Calculations on a (11-20)-oriented surface of Ti4C3Bi (#166) (4.7 Å thick film) with DFT (LDA) yield a density of states within about 0.2 eV of the Fermi level of 0.618 states/eV per atom. With HSEsol, we obtain for the (010) surface of Rb2Au2SeTe (Amm2) (7.0 Å film) (remark: doubtful: the cells may differ in a second way, such as a distortion that only some of them made, so their differences needn't come from the stated change) a calculated smallest direct gap of 2.553 eV. Calculations on a (11-20)-oriented surface of AcTlSe2 (#166) (11.3 Å thick film) with sX-LDA yield an electron affinity of 2.86 eV. Calculations on a neutral As-on-Cu antisite (As_Cu) (9-fold site) in CaCu8As4 (#87) (26 atoms/cell) with DFT-PBEsol (remark: doubtful: it relaxed to a cell whose proportions differ from the given one's by over 8%) yield a density of states within about 0.4 eV of the Fermi level of 0.288 states/eV per atom. Calculations on a neutral vacant Y site (Va_Y) in YHfGe (#129) (24-atom simulation cell, with respect to the elemental phases) with PET-OMat-S (machine-learned potential) yield a formation energy of 3.23 eV. With hybrid DFT (HSE06), we obtain for the (110) surface of Co4Pt (I4/m) (8.0 Å film) a calculated band gap of 0.00 eV. Calculations on the (010) surface of Ga6P2As3Sb (Cm) (12.0 Å film) with DFT (LDA) yield an electron affinity of 4.00 eV. Calculations on LiLuS2 (#166) with HSE12s yield a calculated widest gap near the Fermi level of 3.032 eV and a calculated gap between filled and empty levels of 3.032 eV. With hybrid DFT (HSE06), we obtain for a (11-20)-oriented surface of ordered BaSe0.5Te0.5 (#166) (9.5 Å thick film) a mean distance to the nearest neighbour of 3.217 Å, a distance between the film's outermost nuclei of 7.477 Å and a shortest distance between two atoms of 3.154 Å. With DFT (r2SCAN), we obtain for substitutional Tl on the Si site (Tl_Si) in a sheet of ScSiSe3 (site fraction 1/8) a calculated widest gap near the Fermi level of 0.609 eV and a calculated gap between filled and empty levels of 0.609 eV. With DFT (r2SCAN), we obtain for Zn substituting for Cu in AgCuIn4 (Fmmm) (1 in 4) (remark: doubtful: the average over energy may be far from the value at the Fermi level itself, and can even change the other way) a density of states within about 0.4 eV of the Fermi level of 0.328 states/eV per atom. Calculations on BaZn6Si2 (#123) with hybrid DFT (HSE06) yield a density of states within about 0.4 eV of the Fermi level of 0.232 states/eV per atom. With DFT-PBEsol, we obtain for V8Zn (#139) a density of states within about 0.4 eV of the Fermi level of 1.234 states/eV per atom. With hybrid DFT (HSE06), we obtain for a (100)-oriented surface of wurtzite-derived BeSiN2 (12.4 Å thick film) an electron affinity of 2.73 eV. With DFT (r2SCAN), we obtain for CsKPdH4 (#119) (remark: doubtful) a hole mass (harmonic mean over directions) of 8.147 m_e. Calculations on a (001)-oriented surface of K2SCl6 (#12) (11.1 Å thick film) with hybrid DFT (HSE06) yield an ionization energy of 6.78 eV. Calculations on a neutral Au vacancy (next to 1 Ag and 6 Ba) in Ba6PdAu2Ag (R3) (30-atom cell, from the pure elements) with DFT-PBEsol yield a formation energy of 1.30 eV. Calculations on Fe2Rh3Au3Al4 (#139) with DFT-PBEsol (remark: doubtful: the cell and its end members may not have kept one structure) yield an energy of mixing from FeRh3Al2 and FeAu3Al2 in the P4/mmm structure of 30.45 meV/atom. Calculations on a neutral vacant K site (Va_K) (site 2 of 3) in K3AlO3 (#12) (28-atom simulation cell, with respect to the elemental phases) with PBEsol+D3 (remark: doubtful: it includes the strain energy of another functional's geometry) yield a formation energy of 3.70 eV. Calculations on ordered Ti6ZnAl0.5Ga0.5 (#202) with SevenNet-0 (machine-learned potential) yield a shear modulus (Hill average) of 18.15 GPa, a Young's modulus (Hill average) of 51.50 GPa, a highest zone-centre vibration of the computed cell of 245.3 cm⁻¹, an energy of mixing from Ti6ZnGa and Ti6ZnAl in the Pm-3 structure of -0.143 meV/atom, a Poisson's ratio (Hill average) of 0.419 and a longitudinal speed of sound in a polycrystal of 5.043 km/s. With SevenNet-0 (machine-learned potential), we obtain for YZrBi (#139) a shear modulus (Hill average) of 14.64 GPa, a Young's modulus (Hill average) of 40.58 GPa, an elastic constant C11 of 78.04 GPa, an elastic constant C12 of 62.58 GPa, an elastic constant C13 of 46.96 GPa and an elastic constant C33 of 70.53 GPa. With GFN1-xTB (tight binding), we obtain for Ti8CO4 (P-4m2) a density of states within about 0.4 eV of the Fermi level of 2.159 states/eV per atom. With DFT-PBEsol, we obtain for a neutral Ca-on-Sn antisite (Ca_Sn) in CaZnSn (#216) (24 atoms/cell) a density of states within about 0.4 eV of the Fermi level of 0.298 states/eV per atom. With vdW-DF-C09, we obtain for the (100) surface of LiCaBi (Pnma) (3.8 Å film) a calculated smallest direct gap of 1.482 eV.